## rutile SnO2 (P42/mnm), Al on Sn's site next to F on O's site, charge +1, spin 1/2, about Cs symmetry, nucleus: Sn with 6 O at 2.03 to 2.24 Å, 2.24 Å from the atom with the most spin
PBEsol on HSE06 geometries results
remark: the isotropic part lacks core polarization
isotropic component of the tin-119 hyperfine tensor: 133 MHz
¹¹⁹Sn dipolar hyperfine coupling T (A∥ = a_iso + 2T): 4.09 MHz